r2SCAN+rVV10 run on Al2 P2 Se6 [R3] finished: conduction-band effective mass = 0.37 m_e
r2SCAN run on Mn1 Nb1 P1 [P-62m] finished: E_form = -0.84 eV per atom
r2SCAN+rVV10 run on NaTh2P3 [Immm] finished: m_e* along a = 0.23 m_e, electron m* (∥ c) = 0.32 m_e, effective mass of electrons along the crystallographic b axis = 1.0 m_e
r2SCAN run on K3 Na1 O6 Pu2 [C2/c] finished: μ_0M = 0.47 T
r2SCAN run on Co1 Cr1 V6 [Pm-3] finished: unscreened Drude plasma energy = 3.01 eV, minimum unscreened ħω_p over polarizations = 2.69 eV, energy of the lowest-lying plasmon = 11.53 eV, plasmonic quality factor −ε_1/ε_2 at 633 nm = 0.26, solar-weighted absorptance of an optically thick sample = 32 %, T_lum (film thickness 10 nm) = 12 %
r2SCAN+U run on O10 Pu1 U4 [R-3m] finished: μ_0M = 0.69 T, spin polarization of the density of states at the Fermi level = 100 %
r2SCAN+U run on Ba3Fe2RuO9 [P63mc] finished: calculated band gap = 0.00 eV
r2SCAN run on B1 La1 Ru2 Sn2 [P4/mmm] finished: zz component of the La electric-field-gradient tensor in its principal axis system = -1.10 ×10²¹ V/m², asymmetry parameter of the electric field gradient at La = 0.00, magnitude of C_Q(La) = 5.50 MHz, maximum lanthanum nuclear quadrupole resonance (NQR) frequency = 1.18 MHz, zz component of the Ru electric-field-gradient tensor in its principal axis system = 3.59 ×10²¹ V/m², asymmetry parameter of the electric field gradient at Ru = 0.14
HSE06 run on F6 Fr1 Os1 [R-3m] finished: calculated band gap = 3.83 eV
r2SCAN+rVV10 run on I5 Na3 Rb2 [C2/m] finished: E_form = -1.54 eV per atom
r2SCAN run on Ir5 P2 Sc2 [P4/mmm] finished: bulk modulus = 234 GPa
r2SCAN run on In1 Rh3 Y4 [P4/mmm] finished: interband part of Im ε(ω) at a photon energy of 3 eV = 9.7, interband part of Im ε(ω) at a photon energy of 5 eV = 11